Simulation summary

formula & symmetry & functional & remark & energy of mixing from SrGa2O4 and BaGa2O4 in the Fd-3m structure [meV/atom] \\
\hline
ordered Ba$_{0.5}$Sr$_{0.5}$Ga$_2$O$_4$ & F-43m, #216 & LDA & doubtful: it includes the strain energy of another functional's geometry & 6.786 \\